Computed values

| formula | system | theory | remark | areal density of Al(film)–Pt(electrode) contacts [per nm²] | minimum distance between Al in the film and Pt in the electrode [Å] | mean contact distance d(Al_film–Pt_electrode) [Å] | areal density of Sc(film)–Pt(electrode) contacts [per nm²] | minimum distance between Sc in the film and Pt in the electrode [Å] | mean contact distance d(Sc_film–Pt_electrode) [Å] |
|---|---|---|---|---|---|---|---|---|---|
| a shorted capacitor of wurtzite Al0.67Sc0.33N (0001) on Pt(111) and under Au(111) | 8 cation planes thick, ordered alloy with zigzag chains of the rarer cation, fcc Pt and fcc Au strained to fit the film, abrupt single-domain model, polarized away from the top interface, at the interface that the polarization points toward | r²SCAN+rVV10 | not checked against measurements | 10.9 | 2.52 | 2.70 | 14.5 | 2.69 | 3.14 |